Calculated properties

MACE-MPA-0 (machine-learned potential) predicts that ScTe4 [P4/mcc] has a volume of 33.1 Å³/atom.
PBEsol predicts that TaNbN₂ [No. 8] (P = 3 GPa) has a volume of 12.7 Å³/atom.